Simulation summary

* RhLaSi (Pnma): r2SCAN meta-GGA formation energy -0.98 eV per atom
* ZnMgY (P-62m): r2SCAN meta-GGA formation energy -0.32 eV per atom
* LaMg4Zn2 (P42/mnm): r2SCAN meta-GGA formation energy -0.19 eV per atom
* Sc9MgIn2 (P4/mmm): r2SCAN meta-GGA formation energy -0.23 eV per atom